* Cs2K2OAt2 (space group I4/mmm): r2SCAN E<sub>f</sub> -1.56 eV atom⁻¹
* MgHgSn2P4 (space group I-4): vdW-DF3-opt1 E<sub>f</sub> -0.14 eV atom⁻¹
* NbIr<sub>5</sub> (space group Cmmm): r²SCAN+rVV10 E<sub>f</sub> -0.41 eV atom⁻¹
* ZrTi2Ru3 (space group P4/mmm): PET-OMAD-S (machine-learned potential) E<sub>f</sub> -0.68 eV atom⁻¹
* InSc<sub>3</sub>N<sub>2</sub>As<sub>2</sub> (space group P3m1): HSE06 E<sub>f</sub> -0.81 eV atom⁻¹
* IrRhHgGa (space group F-43m): PBEsol E<sub>f</sub> -0.05 eV atom⁻¹
* ZnSiO<sub>3</sub> (space group R-3c): LDA E<sub>f</sub> -2.41 eV atom⁻¹ [lab value: ZnSiO3 (phase not stated): formation enthalpy -2.612 eV/atom (298 K)]
* CrCu<sub>2</sub>Pd (space group P4/mmm): HSE06 E<sub>f</sub> -0.11 eV atom⁻¹